Calculated properties

TiNi4Pt in F-43m was studied in DFT-PBEsol, where its K_0 equals 236 GPa. Within DFT-PBEsol, CuGeSbTe in R3m is found to have a K_0 of 58 GPa. BeZnGeTe₄ in I-4, no. 82 was studied in PET-MAD-S 1.6 (machine-learned potential), where its K_0 equals 36 GPa. Within PET-OMat-S (machine-learned potential), TlAlNAs in R3m, no. 160 is found to have a K_0 of 61 GPa. Mg2La2Ag3AuGa2 in C2 was studied in DFT-PBEsol, where its K_0 equals 69 GPa. Within DFT-PBEsol, Pb₃CdSe₃Te in R3m, no. 160 is found to have a K_0 of 55 GPa. IrRh2Zn in I4/mmm was studied in SevenNet-0 (machine-learned potential) (remark: doubtful: it relaxed to a cell whose proportions differ from the given one's by over 8%), where its K_0 equals 233 GPa. ReNbB2 in Amm2 was studied in PET-OMat-S (machine-learned potential), where its K_0 equals 278 GPa. Within DFT-HSE06, Sr₂Au in Fm-3m, no. 225 is found to have a K_0 of 24 GPa. MgYCuZn in F-43m, no. 216 was studied in HISS, where its K_0 equals 65 GPa. Ir₂InSn in P4/mmm, no. 123 was studied in PET-OMAD-S (machine-learned potential), where its K_0 equals 188 GPa. Within DFT-PBEsol, AuAgCl₆ in P312, no. 149 is found to have a K_0 of 33 GPa. Within DFT-PBEsol, HfNbZn₆ in P4/mmm, no. 123 is found to have a K_0 of 126 GPa. Within DFT-HSE06, PtCu₂Al in F-43m, no. 216 is found to have a K_0 of 166 GPa. Within DFT-HSE06, Sn₂Si₃C₃ in Pm, no. 6 is found to have a K_0 of 100 GPa. Within optB88-vdW, HgIn₂Te₂Se₂ in P2, no. 3 is found to have a K_0 of 29 GPa.